rhombohedral ScAlO₃ (R3c) by r2SCAN => hydrostatic piezoelectric strain constant 9.1 pC/N, minimum principal converse piezoelectric coefficient d with the field along the polar axis -0.5 pC/N, max. piezoelectric shear coefficient d_shear 7.8 pC/N, maximum thickness-shear electromechanical coupling coefficient k² 4.6 %
tetragonal Hf₂TiGeO₈ (I4̄) by r2SCAN => hydrostatic piezoelectric strain constant 0.0 pC/N, max. piezoelectric shear coefficient d_shear 32.4 pC/N, maximum thickness-shear electromechanical coupling coefficient k² 16.4 %